Calculated properties

* the reaction CHCHCHC* → CHCHC* + CH* on Ir(111): rev-vdW-DF2 (remark: this method missed its lab check) intrinsic activation energy of the surface step, from the adsorbed reactant 0.89 eV
* the reaction CCNH2* → CNH2* + C* on Co(0001): optB88-vdW//rev-vdW-DF2 (remark: the same calculation in rev-vdW-DF2 missed its lab check) intrinsic activation energy of the surface step, from the adsorbed reactant 0.95 eV
* formation of acac* and Si(CH3)2* from Si(CH3)2(OC(CH3)(CHC(CH3)(O)))* on the (111) surface of nickel, acac: acetylacetonate: r2SCAN+rVV10//rev-vdW-DF2 (remark: the same calculation in rev-vdW-DF2 missed its lab check) intrinsic activation energy of the surface step, from the adsorbed reactant 0.55 eV
* N2H4* → 2 NH2* on O-precovered Mo(110) (8.0 O/nm²), slab cell with a surface area of 1.12 nm²: optB88-vdW//rev-vdW-DF2 (remark: the same calculation in rev-vdW-DF2 missed its lab check on clean surfaces' barriers) intrinsic activation energy of the surface step, from the adsorbed reactant 0.54 eV, reverse E_a relative to isolated adsorbed products 2.71 eV, difference in gas-referenced transition-state energy between the covered and clean surfaces (covered − clean) 0.23 eV
* surface decomposition of SiF3I* to SiF3* + I* on the Si termination of NiSi2(111): rev-vdW-DF2 (remark: this method missed its lab check) intrinsic activation energy of the surface step, from the adsorbed reactant 0.35 eV, transition-state level on the energy profile, with the gas-phase reactant as zero 0.02 eV
* the reaction Al(CH3CH(CH2)CH3)3* → Al(CH3CH(CH2)CH3)2* + CH3CH(CH2)CH3* on Al-terminated γ-TiAl(110): r2SCAN+rVV10//rev-vdW-DF2 (remark: the same calculation in rev-vdW-DF2 missed its lab check; the slab's lower magnetic state isn't used) intrinsic activation energy of the surface step, from the adsorbed reactant 0.12 eV, transition-state level on the energy profile, with the gas-phase reactant as zero -1.17 eV
* F-transfer step from adsorbed SiHF to the W(110) surface, SiHF* → SiH* + F*: r2SCAN+rVV10//rev-vdW-DF2 (remark: the same calculation in rev-vdW-DF2 missed its lab check) intrinsic activation energy of the surface step, from the adsorbed reactant 0.93 eV
* surface decomposition of CO2* to CO* + O* on the Si termination of TaSi2(10-12): r2SCAN+rVV10//rev-vdW-DF2 (remark: the same calculation in rev-vdW-DF2 missed its lab check; the surface itself rearranges) intrinsic activation energy of the surface step, from the adsorbed reactant 0.62 eV
* reaction Rh(C2H4)(Cp)* → Rh(C2H4)* + (Cp)* on Rh(111): r2SCAN+rVV10//rev-vdW-DF2 (remark: the same calculation in rev-vdW-DF2 missed its lab check; DFT didn't follow the whole path; the slab's lower magnetic state isn't used) intrinsic activation energy of the surface step, from the adsorbed reactant 0.09 eV
* amidinate ligand loss (Al(Me-amd)Cl* → AlCl* + Me-amd*) on the Al/Rh termination of RhAl(110), Me-amd: N,N'-dimethylacetamidinate: RPBE//rev-vdW-DF2 intrinsic activation energy of the surface step, from the adsorbed reactant 0.56 eV
* CH3NH2* dissociation to CH3NH* + H* on the IrAl(110) surface exposing both Al and Ir: r2SCAN+rVV10//rev-vdW-DF2 (remark: the same calculation in rev-vdW-DF2 missed its lab check) intrinsic activation energy of the surface step, from the adsorbed reactant 1.20 eV, transition-state level on the energy profile, with the gas-phase reactant as zero -0.12 eV
* the reaction cyclo[CH2CH2CH2CH2CH2CH2]* → cyclo[CH2CH2CH2CH2CH2CH]* + H* on Ru(10-15): rev-vdW-DF2 (remark: this method missed its lab check) intrinsic activation energy of the surface step, from the adsorbed reactant 0.38 eV, transition-state level on the energy profile, with the gas-phase reactant as zero -0.44 eV
* AlCl* and CH3CH(CH2)CH3* formation from Al(CH3CH(CH2)CH3)Cl* on the Al3Sc(111) surface terminated by aluminum and scandium: RPBE//rev-vdW-DF2 intrinsic activation energy of the surface step, from the adsorbed reactant 1.19 eV
* surface reaction SiH3F* → SiH3* + F* on the Si-terminated IrSi(011) surface (axes b < a < c): RPBE//rev-vdW-DF2 (remark: it probably has a faster way to split; the reactant is unbound in this method, so this means little) intrinsic activation energy of the surface step, from the adsorbed reactant 0.58 eV
* CF2C(O)CC(CF3)O* → CF3C(O)CC(CF)O* + F* on the Al-terminated θ-CuAl2(001) surface: rev-vdW-DF2 (remark: this method missed its lab check; the surface itself rearranges) intrinsic activation energy of the surface step, from the adsorbed reactant 0.33 eV
* bond cleavage in SiHCl3* yielding SiCl3* and H* on the Ni/Si-terminated (111) facet of NiSi decorated with Si adatoms at 2.6 nm⁻², slab cell with a surface area of 1.16 nm²: RPBE//rev-vdW-DF2 (remark: the reactant is unbound in this method, so this means little) intrinsic activation energy of the surface step, from the adsorbed reactant 0.74 eV
* reaction Mo((CH3)3CN)2(N(CH3)2)2* → Mo((CH3)3CN)(N(CH3)2)2* + (CH3)3CN* on Si-terminated tetragonal MoSi2(112) precovered with 15.7 Si per nm², slab cell with a surface area of 1.65 nm²: RPBE//rev-vdW-DF2 (remark: the surface itself rearranges; the layer rearranges into a lower form than its reference; the search may have missed a lower arrangement of the layer; the layer is metastable; only an estimate, as no saddle converged) intrinsic activation energy of the surface step, from the adsorbed reactant 1.70 eV, transition-state level on the energy profile, with the gas-phase reactant as zero 1.33 eV
* formation of 2 carbon adatoms from surface-bound C2 on the Si-terminated (110) facet of Mo3Si: optB88-vdW//rev-vdW-DF2 (remark: the same calculation in rev-vdW-DF2 missed its lab check) intrinsic activation energy of the surface step, from the adsorbed reactant 1.79 eV
* the reaction SiClOCH(CH3)2* → SiOCH(CH3)2* + Cl* on Si-terminated C49-TiSi2(021) (axes a < c < b): r2SCAN+rVV10//rev-vdW-DF2 (remark: the same calculation in rev-vdW-DF2 missed its lab check; the surface itself rearranges; the barrier may be too low, as DFT didn't follow the whole path) intrinsic activation energy of the surface step, from the adsorbed reactant 0.34 eV
* scission of surface-bound CNH2 into surface-bound NH2 and a carbon adatom on Cu(111): rev-vdW-DF2 (remark: this method missed its lab check) intrinsic activation energy of the surface step, from the adsorbed reactant 2.39 eV
* COOH* → CO* + OH* on Si-terminated CoSi2(111): optB88-vdW//rev-vdW-DF2 (remark: the same calculation in rev-vdW-DF2 missed its lab check) intrinsic activation energy of the surface step, from the adsorbed reactant 0.72 eV
* surface decomposition of CO2* to CO* + O* on the Si termination of NbSi2(10-12): RPBE//rev-vdW-DF2 (remark: the surface itself rearranges; the reactant is unbound in this method, so this means little) intrinsic activation energy of the surface step, from the adsorbed reactant 0.32 eV
* CHNH* dissociation to CNH* + H* on the HfN(100) surface exposing both Hf and N: rev-vdW-DF2 (remark: this method missed its lab check; the program warned about an electronic state) intrinsic activation energy of the surface step, from the adsorbed reactant 1.18 eV
* the reaction Mo((CH3)3CN)2(N(CH3)2)N* → Mo((CH3)3CN)2N* + N(CH3)2* on Mo/N-terminated β-Mo2N(001): rev-vdW-DF2 (remark: this method missed its lab check; the program warned about an electronic state) intrinsic activation energy of the surface step, from the adsorbed reactant 0.74 eV
* the reaction BC* → B* + C* on Al-terminated RuAl(100): rev-vdW-DF2 (remark: this method missed its lab check) intrinsic activation energy of the surface step, from the adsorbed reactant 2.07 eV
* surface decomposition of AlH2Br* to AlH2* + Br* on the Al termination of Al3Ti(110): RPBE//rev-vdW-DF2 intrinsic activation energy of the surface step, from the adsorbed reactant 0.27 eV, transition-state level on the energy profile, with the gas-phase reactant as zero -1.18 eV
* the reaction SiH3SiH2SiH2* → SiH3SiH2* + SiH2* on Si-terminated PtSi(011) (axes b < a < c): r2SCAN+rVV10//rev-vdW-DF2 (remark: the same calculation in rev-vdW-DF2 missed its lab check) intrinsic activation energy of the surface step, from the adsorbed reactant 0.67 eV
* decomposition of CH3CC* to CH2CC* and H* on the Sc/Si-terminated (010) surface of ScSi indexed with c < a < b: optB88-vdW//rev-vdW-DF2 (remark: the same calculation in rev-vdW-DF2 missed its lab check) intrinsic activation energy of the surface step, from the adsorbed reactant 0.81 eV